First-principles data

AlB2-type HfB2 (P6/mmm), at 600 K by r2SCAN meta-GGA (remark: metallic, and in good metals electrons carry most of the heat; by r2SCAN, their part is 140 W/(m K) at 300 K; the lattice part leaves out scattering by electrons, so may be too high) => lattice contribution to the thermal conductivity parallel to a 41 W/m·K, lattice thermal conductivity along [010] 41 W/m·K, κ_L along c 36 W/m·K